Computed values

crystal  space group  case  theory  remark  result
As14Au2Te19  P1, #1  closely spaced dopants  LDA  doubtful: it includes the strain energy of another functional's geometry  pair binding energy (negative = bound) -0.524 eV
Cu3SbSe4  I-42m  Re substituting for Sb, 1 in 4  GGA-PBEsol  -  density of states N(E) averaged over approximately E_F ± 0.4 eV 0.384 states/eV per atom
Sc6NiGa5(010)  Cmmm, #65  20.8 Å thick layer  PET-OMat-S (machine-learned potential)  -  surface formation energy 1.06 J/m2
Sc3TlB  Pm-3m, #221  neutral Tl antisite on the Sc site (Tl_Sc), simulation box of 35 atoms  optB88-vdW  -  density of states N(E) averaged over approximately E_F ± 0.4 eV 0.791 states/eV per atom
IrCoGe2  Fm-3m  (110) surface, 4.2 Å film  optB86b-vdW+SOC  -  density of states N(E) averaged over approximately E_F ± 0.2 eV 0.830 states/eV per atom; largest atomic spin magnetic moment 0.001 Bohr magnetons
Co3Pt2Al  P4/mmm, #123  -  GGA-PBEsol  -  B_0 226 GPa
Cs4RbCuO2Se  P4/mmm, #123  F dopant on an O site (F_O), 1 out of 8  r²SCAN  -  unit-cell parameter a 5.914 Å; unit-cell edge length c 9.136 Å; d_avg (doped site to nearest atom) 1.864 Å; relative change in volume per atom 0.970 %
FePt3  P4/mmm, #123  Co dopant on a Pt site (Co_Pt) (site 2 of 2), 1 out of 24  r²SCAN  -  unit-cell parameter a 3.895 Å; unit-cell edge length c 3.835 Å; mean dopant–neighbour distance over the 12 closest atoms 2.701 Å; relative change in volume per atom -0.730 %
In5P3Sb2(100)  C2, #5  4.8 Å thick layer  PET-OMAD-S (machine-learned potential)  -  surface formation energy 0.73 J/m2
NbAg2  P6/mmm  -  HSE06  -  computed energy band gap 0.00 eV
Ni4AlGe  Pmc2_1, #26  Tl dopant on an Al site (Tl_Al), 1 out of 4  OFR2  -  density of states N(E) averaged over approximately E_F ± 0.4 eV 0.562 states/eV per atom
HfZrSn  P4/nmm, #129  -  r2SCAN+rVV10  -  computed energy band gap 0.00 eV
AgGeSiP3  Cm  -  r²SCAN  -  density of states N(E) averaged over approximately E_F ± 0.4 eV 0.097 states/eV per atom
PtPd3Te4Se4  Cm  -  HSE06+D3(BJ)  doubtful: it includes the strain energy of another functional's geometry  formation energy -0.40 eV/atom
Ba3SrTaNbO9  P3m1, #156  -  r²SCAN  doubtful: the cell and its end members may not have kept one structure  mixing enthalpy with respect to P-3m1 Ba3SrTa2O9 and P-3m1 Ba3SrNb2O9 -0.257 meV/atom
Na2Tl3Br5(110)  C2/m, #12  8.4 Å thick layer  HSE06  -  surface formation energy 0.19 J/m2
CrAl12(001)  Im-3, #204  7.5 Å thick layer  LDA  doubtful: it includes the strain energy of another functional's geometry  surface formation energy 1.44 J/m2
TiPtS2Se2  Pm, #6  Te dopant on a Se site (Te_Se) (next to 1 Pt and 2 Ti), 1 out of 8  r2SCAN+rVV10  -  unit-cell parameter a 5.919 Å; b lattice parameter 3.559 Å; unit-cell edge length c 5.951 Å; mean dopant–neighbour distance over the 3 closest atoms 2.770 Å; relative change in volume per atom 1.400 %
La2Hf2O5Se2  I4/mmm, #139  -  GGA-PBEsol  -  volume per atom 18.1 Å³ per atom
BaSrYTaO6  I-4, #82  -  HSE06  -  formation energy -3.32 eV/atom
Cs2SnCl4Br2  I4/mmm  -  r2SCAN+SOC  doubtful: it includes the strain energy of another functional's geometry  formation energy -1.72 eV/atom
Ca5P8  C2/m, #12  La dopant on a Ca site (La_Ca) (site 1 of 3), 1 out of 10  GGA-PBEsol  -  computed widest DOS gap near the Fermi level E_F 0.852 eV; computed HOMO-LUMO gap 0.000 eV
La2PbTiO6  R3  Bi substituting for Pb, 1 in 4  LDA  doubtful: it includes the strain energy of another functional's geometry  substitution energy 1.14 eV
CsCdN3O6  R3, #146  neutral vacancy on the N sublattice (V_N), vs. pure elements, 33 atoms/cell  r²SCAN  -  defect formation enthalpy ΔH_f 1.27 eV